First-principles data

* SnC in #186, uniaxial strain ∥ [1-100]: -0.8%: DFT-PBEsol lattice parameter a 3.532 Å, lattice constant c 11.62 Å, density 6.877 g/cm^3, average nearest-neighbour interatomic distance 2.168 Å, shortest C nearest-neighbour distance 2.167 Å, distance from C to its farthest first-shell neighbor 2.180 Å
* Ge5Si3 in #160: DFT (LDA) lattice parameter a 3.917 Å, lattice constant c 76.68 Å, density 4.375 g/cm^3, average nearest-neighbour interatomic distance 2.386 Å, shortest Si nearest-neighbour distance 2.349 Å, distance from Si to its farthest first-shell neighbor 2.392 Å
* CaIn2 in #194, (0001) biaxial strain, ε = +1.2%: DFT (r2SCAN) lattice parameter a 4.962 Å, lattice constant c 7.769 Å, density 5.407 g/cm^3, average nearest-neighbour interatomic distance 3.064 Å, shortest Ca nearest-neighbour distance 3.261 Å, distance from Ca to its farthest first-shell neighbor 3.885 Å; vs expt.: unstrained CaIn2 (CaIn2 type, P63/mmc): a = 4.895, c = 7.75 Å
* IrAgCuAl9 in #99, (001) biaxial strain, ε = +0.75%: DFT-PBEsol lattice parameter a 3.961 Å, lattice constant c 11.68 Å, density 5.496 g/cm^3, average nearest-neighbour interatomic distance 2.738 Å, shortest Ag nearest-neighbour distance 2.801 Å, distance from Ag to its farthest first-shell neighbor 2.891 Å